Calculated properties

Calculations on the gas-phase protolysis Al(C2H5)Cl2 + HCl → AlCl3 + C2H6 with ωB97X-D3(BJ) yield a new Al–Cl bond length in the first product of 2.07 Å, an Al-Cl Mayer BO (bond formed, product 1) of 1.27, a net atomic charge of Al in the first product by Hirshfeld partitioning of 0.54 e, a H-C distance (new bond, second product) of 1.10 Å and a Mayer's bond order for the new hydrogen-carbon bond in the second-listed product of 0.98.
Calculations on a ligand-exchange intermediate for Sc(CH$_3$)$_2$Cl(g) + Al(CH$_3$)$_3$(g) → Sc(CH$_3$)$_3$(g) + Al(CH$_3$)$_2$Cl(g) (singlet state, old and new bonds both present) with ωB97X-D3(BJ) yield an Al–Cl distance (bond formed in the reaction) of 2.34 Å and a Mayer bond index of the Al-Cl bond that the reaction creates of 0.51.
Calculations on the prereaction complex for the ligand exchange RuHCl(CO)$_3$(g) + AlH$_3$(g) → RuH$_2$(CO)$_3$(g) + AlH$_2$Cl(g) (2S+1 = 1) with ωB97X-D3(BJ) yield an Al–Cl distance (bond formed in the reaction) of 4.50 Å and a Mayer bond index of the Al-Cl bond that the reaction creates of 0.02.